| compound | space group | case | functional | strain energy per atom [meV atom⁻¹] | shearing stress [GPa] |
|---|---|---|---|---|---|
| intermetallic CoCu2 | I4/mmm | +2.4% shear strain between [001] and [100] | MEAM (force field) | 1.667 | 1.903 |